Calculated properties

Compound, Space group, Functional, Volume per atom [Å^3/atom]
Li₂SiAs₂, "Ibam, #72", DFT (r2SCAN), 20.0
Ti₃Si₄, "Cmcm, #63", DFT (r2SCAN), 14.6